Simulation summary

Crystal; Symmetry; Theory; Volume [Å³/atom]
Hf2TiGeO8; P2, No. 3; PBE+U; 12.8